Simulation summary

According to r2SCAN+rVV10, Cs₂PdCl₂F₂ (Cmmm, No. 65) has a formation energy of -2.05 eV/atom.

At the PBE level, a BaLa₃PbBi(001) slab (P4/nmm, No. 129) shows a work function of 1.79 eV.

At the DFT code (PBEsol) level, GaN: GaN with 3 N removed, in charge state +2, structure 1e9ecb shows an energy from the start of -0.11 eV.

According to r2SCAN+rVV10, AgIO₄ (I4₁/a, No. 88) has a density of 5.99 g/cm³, an energy above competing phases of 141 meV/atom and a cohesive energy of 2.85 eV/atom. Experimentally, it has a density of 5.57 g/cm³.

According to PBE, a La₂Tl(110) slab (I4/mmm, No. 139) has a surface energy of 0.75 J/m2.

According to VASP (PBEsol, Makov-Payne), a four-coordinate vacancy in HfO₂ at a relative chemical potential Δμ(O) of −2 eV (remark: Fermi level 2 eV below the conduction edge) has a formation energy of 3.55 eV.

At the DFT code (LDA, rigid bands) level, H|Si4|H at −2% strain with 9×10¹² electrons per cm² shows a Stark shift of the gap of -26 meV and a capacitance-equivalent thickness of 1.78 nm.

According to HSE (33% exact exchange) defect energies in mass action, GaSb with 40% AlSb, doped with 10^18 cm⁻³ Zn, grown at 520 °C with anion share 0.5 and 10^−3 bar of hydrogen, annealed at 350 °C has a log10 of the holes per cm³ of 17.92, a log10 of the solubility per cm³ of 20.10 and a supersaturation of -0.730 eV.